Computed values

Compound  Symmetry  Method  Remark  Result
(NO2)Zr6(SO4)5F15  P1  r²SCAN  -  net spin moment 0.0 μ_B/atom
Mg2Si5N8  #9  r²SCAN  -  formation energy per atom -1.3 eV per atom
LiMn2Ti2VO8  #96  r2SCAN+U  the magnetic order is undecided  site magnetic moment (max.) 4.03 μ_B; spontaneous magnetization 0.23 T; energy of the lowest non-ferromagnetic order relative to the ferromagnetic state -21 meV per magnetic atom
ZnGaON  #26  r²SCAN  -  net spin moment 0.0 μ_B/atom